Computed values

Calculations on Nb1 P1 S4 [I-4, no. 82] (ε_biax = +2% in the (001) plane) with DFT (PBEsol) yield a unit cell dimension a of 5.700 Å, a c lattice constant of 9.262 Å, a crystal density of 2.783 g cm⁻³, a mean nearest-neighbour distance of 2.164 Å, a shortest center-to-vertex distance in the P coordination polyhedron of 2.134 Å and a longest center-to-vertex distance in the P coordination polyhedron of 2.134 Å.
Calculations on Ga4 N3 Sb1 [P-43m, no. 215] with vdW-DF-cx yield a bulk modulus K of 107 GPa.